Computed values

Formula	Symmetry	Case	Method	Remark	Result
C dangling bond (three Si back bonds) near the interface of SiO₂ with the polar faces of 4H-SiC	-	0.8 Å into the 4H-SiC from interface 2, the C face, (000-1), of 4H-SiC against SiO2, total charge +1, reaction: among the atoms of C-H + H in a bond of the channel, a step that breaks C-H and Si-H and forms C-H and C-Si	r2SCAN + transition-state theory with a kT/h prefactor	one path at one site in one model; a more direct path may be much lower; the same calculation in HSE06 missed its lab check	log10 of the forward rate constant (s⁻¹) from the ZPE-corrected barrier at 125 °C 3.5; log10 of the forward rate constant (s⁻¹) from the ZPE-corrected barrier at 400 °C 7.6
amorphous oxide with a metal composition of In:Ga:Zn = 2:3:1	-	O atom (neighbours Ga at 1.83 Å (which has 4 O), Ga at 1.88 Å (4 O), In at 2.12 Å (5 O)), defect-free, melt-quenched sample 7	HSE06 ΔSCF on r2SCAN geometries	not checked against measurements; a learned potential made the glass	core-electron binding energy shift ΔCEBE of O 1s from the O mean in the defect-free film 0.31 eV
bare Si(100) p(2×2) surface with tilted dimers	-	Mo atom (bonded to 5 Cl) of intact adsorbed MoCl5, coverage = 0.85/nm2	r2SCAN+rVV10	may be in another magnetic state; at best metastable, as a reacted form is lower	shortest Mo-Cl bond distance 2.28 angstrom; Mo-Cl bond length (max) 2.50 angstrom; height h above the top non-H atom of the adsorbate-free slab 1.5 angstrom
unmodified silver (111)	-	ordered monolayer of the alkyne C20H38 (R-C≡CH → RCC* + ½ H2, R = octadecyl), 3.97 molecules per square nanometre, with 2 in the computational cell	rev-vdW-DF2	this kind of calculation missed its lab check; such changes were mostly too negative	Φ_coated − Φ_uncoated -1.36 eV
the gas-phase protolysis WBr5 + HI → WBr4I + HBr	-	-	transition-state theory with Eckart tunneling on ωB97M-V//ωB97X-D3(BJ)	this method missed its lab check on rates; strong spin-orbit coupling is left out	log10 of the per-collision reaction probability at 100 °C in the high-pressure limit -7.9; log10 of the per-collision reaction probability at 200 °C in the high-pressure limit -7.2; log10 of the per-collision reaction probability at 300 °C in the high-pressure limit -6.7; log10 of the per-collision reaction probability at 400 °C in the high-pressure limit -6.3
cleavage of the Si-O bond of Si(SiH₃)₃-OH, a cluster model of silicon, by H₂O in aqueous solution	-	3 additional explicit water molecules, pure water, associative mechanism	DLPNO-CCSD(T)/CBS//B3LYP-D4 plus ωB97M-V/SMD solvation	this method missed its lab check; the change with temperature is unreliable	log10(k_Eyring/s⁻¹) per bond at 80 °C in pure water -5.7; log10(k_Eyring/s⁻¹) per bond at 160 °C in pure water -4.0
luzonite Ga₃AlAs₄	P4̄3m	Nb atom occupying a Ga lattice site, chemically ordered alloy, elemental reservoirs (Δμ_i = 0 for all species)	rev-vdW-DF2 with HSE06 band edges	not checked against measurements	defect formation enthalpy with the Fermi energy at midgap 2.19 eV; preferred defect charge q with the electron chemical potential at mid-gap 0.00 e
monoclinic hafnia	-	Si atom occupying a Hf lattice site complexed with a W atom occupying a Hf lattice site, charge +2, atom: O with 1 W at 1.87 Å and 2 Hf at 2.30 to 2.35 Å, 1.9 Å from the defect	r2SCAN ΔSCF	such values missed their lab check	O 1s core-level shift relative to the same site in the perfect crystal 0.42 eV; ΔE_B(O 1s) relative to the perfect-crystal O site average 0.67 eV; O 1s initial-state CLS vs. the equivalent site in defect-free bulk 0.89 eV; screening contribution to the O 1s binding-energy shift with respect to the corresponding site in the pristine crystal -0.47 eV
reaction Cu(Me-amd)* → Cu* + Me-amd* on Al-terminated θ-CuAl2(001)	-	Me-amd: N,N'-dimethylacetamidinate	rev-vdW-DF2	the saddle has no imaginary mode on a rigid slab	Cu–N distance in the transition state, breaking bond 2.89 angstrom; q_ads(TS), net Bader charge -1.69 e; ΔZPE‡ (forward) -0.01 eV
intermediate of the gas-phase ligand exchange Rh(hfac)(CO)2 + Si2H6 → RhH(CO)2 + CF3C(O)CHC(CF3)OSiH2SiH3	-	singlet, whose only reacting bonds are the old Rh-O and the new Rh-H; hfac: hexafluoroacetylacetonate	ωB97M-V//ωB97X-D3(BJ)	not checked against measurements	relative enthalpy ΔH at 298 K (isolated reactants taken as zero) -16.6 kJ mol⁻¹
subsurface O_i in Ru(101̄0)	-	O coverage 14.4 atoms/nm² (10 per cell), most weakly bound atom at its most stable site 2.15–4.3 Å below the surface, the rest staying adsorbed	rev-vdW-DF2	-	greatest distance moved by a host atom under the combined influence of the cell's O atoms 0.41 angstrom; E_strain of the host lattice (whole cell, due to all O atoms) 3.34 eV
interfacial W in the Cu(111)/Si₃N₄(0001) coincidence interface (beta polymorph of Si₃N₄)	-	A = 0.50 nm² per solute, coincidence lattice of 9:1 surface meshes, azimuthal rotation 0°, Si₃N₄ strained by -0.3% and -0.3%	r2SCAN	not checked against measurements; an idealized interface, with no sites tried inside the Si3N4; the fracture surfaces are metastable; the conductor would break within itself first; holds only for this coverage, as the guest rebuilds the face; includes a transfer of charge that parted faces wouldn't have	solute free-surface segregation energy, Si₃N₄ fracture surface vs bulk Cu substitutional site (negative if favourable) -1.47 eV
planar-constrained hexagonal h-AlN with 16.7% of the cations replaced by Ca and 16.7% by Ti	-	wz (0001) in-plane lattice, ε_∥ = -3%, 1 SQS, Al₃₂Ca₈Ti₈N₄₈	r2SCAN+rVV10	not checked against measurements	a lattice parameter 3.152 angstrom; c-axis lattice parameter 5.433 angstrom
Si-rich hydrogenated amorphous silicon nitride (a-SiN:H, 13 at.% H, Si₅₂N₅₆H₁₆ supercell)	-	one triplet O2 molecule, lowest-energy interstitial site of one cell, centre 2.46 Å from the nearest pristine host atom, shortest contact with the host O···H 2.47 Å	r2SCAN on r2SCAN+rVV10 geometries	not checked against measurements; the glass is a bond-switching model; the search can miss sites where the gas takes an electron or reacts	solution energy E_sol (gas-phase reference, negative = bound) 0.11 eV
Mo interstitial in hydrogenated amorphous silicon carbonitride (a-SiCN:H, 21 at.% H)	-	cell average, taking the minimum-energy configuration from each cell	DD-PBE0 on r2SCAN geometries	not checked against measurements; the glass is a bond-switching model; the guest binds to a flaw of the glass in some cells	transition level (+1/+3) above E_v 0.88 eV; donor level (0/+1) above E_v 1.22 eV
oxygen vacancy near the Al₂O₃/GaN(0001) interface	-	1.1 Å into the amorphous Al2O3 from interface 2, the N face, (000-1), of GaN against Al2O3, total charge +2, reaction: among the atoms of H in the O vacancy + H on a nearby anion, a step that breaks N-H, Al-H, Al-O, Al-H and Al-O and forms N-Al, Al-H, Al-H and O-H	r2SCAN	one path at one site in one model; a more direct path may be much lower; not checked against measurements	E_a (forward) 1.19 eV; activation energy for the reverse reaction, E_a,r 1.34 eV
bixbyite Y₂O₃ exposing an adsorbate-free (111) plane	-	O atom (bonded to H and C, and to Y of the surface) of intact adsorbed HCOOH, coverage = 0.52/nm2	HSE06 ΔSCF on r2SCAN+rVV10 geometries	not checked against measurements; at best metastable, as a reacted form is lower	O 1s core-level shift with respect to the O atom bound to H and C in gaseous HCOOH -3.31 eV
wurtzite-structured Ga₀.₆₇Sc₀.₃₃N(0001) thin film with hafnium (0001) top and bottom electrodes shorted together	-	8 cation planes across the film, ordered cation sublattice with zigzag chains of the minority species, film's in-plane lattice imposed on hcp Hf, no domain walls	RPBE on r2SCAN+rVV10 geometries	not checked against measurements; an interface reacted; rough, as the potential in the film isn't linear	out-of-plane electric field E_z inside the film (negative if antiparallel to P) 2.2 MV/cm
MgO (magnesia)	-	B atom occupying a Mg lattice site complexed with a N atom occupying an O lattice site, charge +1, spin 1/2, about Cs symmetry, nucleus: Mg with 5 O at 1.99 to 2.18 Å, 1 N at 2.23 Å and 1 B at 2.46 Å, 2.23 Å from the atom with the most spin, mean of 2 alike	HSE06	this charge is never the stable one	e²qQ/h for ²⁵Mg 1.96 MHz; η 0.25; atomic spin population (Voronoi partitioning) 0.011 electrons; p contribution to the site's PAW-sphere spin magnetisation 0.002 electrons; integrated d spin density inside the atomic PAW sphere 0.002 electrons
bare α-Al₂O₃(11̄02) slab	-	ordered monolayer of the sulfonic acid C10H5F17O3S (R-SO3H → RSO3* + H*, R = 1H,1H,2H,2H-perfluorodecyl, H* on a surface anion), 2.74 molecules per square nanometre, with 2 in the computational cell	optB88-vdW on rev-vdW-DF2 geometries	not checked against measurements	per-molecule reaction energy ΔE_r (from the uncoated surface and gaseous reactant, ΔE_r < 0 favorable) -4.62 eV
initially bare Rh(100), after adsorbing 13.9 S per nm²	-	reaction 1/2 S2(g) → S(surface), 1.15 nm² cell	r2SCAN+rVV10	this method missed its lab check; a rebuilt layer, which a real surface needn't reach; its electronic state is in doubt; r2SCAN+rVV10's magnetism here may be an artefact	mean reaction energy between zero coverage and this coverage -2.48 eV; mean reaction energy between 10.5 nm⁻² and this coverage -1.34 eV
CH₃CH(CH₂)CH₃ overlayer on Al-terminated D023-ZrAl₃(110)	-	lateral cell area: 1.47 nm²	r2SCAN+rVV10//rev-vdW-DF2	not checked against measurements	mean formation energy per adsorbate at 4.8 per nm², against CH₄(g) and H₂(g) 2.52 eV; mean formation energy per adsorbate at 5.4 per nm², against CH₄(g) and H₂(g) 2.77 eV
beta-Ga2O3	C2/m	N on O's site next to interstitial Ga, charge +1, spin 1/2, on the O site with 3 Ga at a mean 1.87 Å, about Cs symmetry, nucleus: O with 3 Ga at 1.81 to 1.94 Å, 4.41 Å from the atom with the most spin, mean of 4 alike	HSE06	this charge is never the stable one	p contribution to the site's PAW-sphere spin magnetisation 0.002 electrons
amorphous oxide with a metal composition of In:Ga:Zn = 2:1:3	-	O atom (bonded to 1 In, 1 Ga and 1 Zn; 3.09 Å from the defect) at an O vacancy holding one H (charge +1; as H on metal; the missing O was bonded to 1 Ga and 3 Zn; nearest metals Zn at 1.8 Å, Zn at 2.0 Å, Zn at 2.3 Å, Ga at 2.9 Å and Zn at 3.4 Å)	r2SCAN	such values missed their lab check; a learned potential made the glass	NQCC C_Q for ¹⁷O 5.62 MHz; quadrupole asymmetry parameter η 0.32